Simulation summary

CdInAlO4 in R3m, (11-20) facet, 8.4-Å-thick slab by HSE06 → calculated direct gap E_g,dir 2.573 eV
Sc2AlN3, (10-10) film, about 8 Å thick ({211} on the underlying cubic axes) by PBE → calculated direct gap E_g,dir 0.819 eV
3C-silicon carbide in F-43m, (110) facet, film thickness: 7.7 Å, termination: H by HSE06 → calculated direct gap E_g,dir 3.156 eV; vs observed: bulk SiC (cubic, F-43m): smallest direct gap 6.0 eV (300 K)
ZnTe in F-43m, (110) surface, 4.4 Å film by HSE06@PBE → calculated direct gap E_g,dir 3.156 eV; vs observed: bulk ZnTe (F-43m): band gap 2.28 eV (298 K)
KAgTe in P4/nmm by HSE06 → calculated direct gap E_g,dir 1.632 eV
Mg2CdZnO4 in P3m1 by PBE0@PBE → calculated direct gap E_g,dir 3.231 eV
GeSiO4 in P21, (001) surface, 21.4 Å film by PBE0@PBE → calculated direct gap E_g,dir 5.247 eV
InGaAl2N4 in I-4, (100) facet, 11.3-Å-thick slab by r2SCAN+D3(BJ) → calculated direct gap E_g,dir 0.794 eV